Computed values

hybrid DFT (HSE06) gives Rb2I3BrF2 in I4mm (on the lattice of Cs2I3BrF2) a computed band gap of 2.24 eV. DFT (PBEsol) gives Sr3Ga2Cu2O5Se2 in I4/mmm (+0.5% uniaxial strain along [100]) a computed band gap of 0.00 eV. hybrid DFT (HSE06) predicts that ordered Sn0.25Ge0.125Si0.625 in Ima2, orthorhombic (remark: doubtful) has a computed band gap of 0.59 eV. DFT (r2SCAN) gives Ba4SnGe3O12 in P1, triclinic (under biaxial strain of +2% in the (001) plane, other dimensions fixed) a computed band gap of 3.43 eV.